Computed values

With DFT-LDA, we obtain for the (001) surface of AgCuSn in I4/mmm (19.2 Å film) a density of states within about 0.2 eV of the Fermi level of 0.330 states/eV per atom.